## Ba2Cr2SiO7 (space group P21)
PBE+U results
V/N: 16.3 Å³/atom

## Au2ZnGeS4 (space group I-42m)
DFT (PBEsol) results
V/N: 20.7 Å³/atom

## Co3Au3Sn2 (space group R-3m)
DFT (PBE) results
remark: doubtful: it relaxed to a cell whose proportions differ from the given one's by over 8%
V/N: 17.6 Å³/atom

## Zr2Si4C3Ge3 (space group P3m1)
DFT (LDA) results
V/N: 15.8 Å³/atom

## ordered InP0.5As0.5 (space group P3m1)
GFN1-xTB (tight binding) results
V/N: 27.2 Å³/atom

## ZrWMo2N4 (space group P2/m)
AM05 results
V/N: 10.3 Å³/atom

## ordered Sc0.5In0.5N (space group Cm)
DFT (LDA) results
V/N: 14.3 Å³/atom

## Ba3PbTi2O9 (space group P4mm), at p = 15 GPa
DFT (PBEsol) results
V/N: 12.5 Å³/atom

## SnPtS2Se2 (space group P2/m)
PBE+D3(BJ) results
V/N: 21.6 Å³/atom

## LaMnPS (space group P4/nmm), at p = 12 GPa
DFT (PBEsol) results
V/N: 16.4 Å³/atom

## ordered CdSe0.5Te0.5 (space group P3m1), at p = 8 GPa
DFT (LDA) results
V/N: 26.8 Å³/atom

## D03 triiron aluminide
DFT (LDA) results
V/N: 11.0 Å³/atom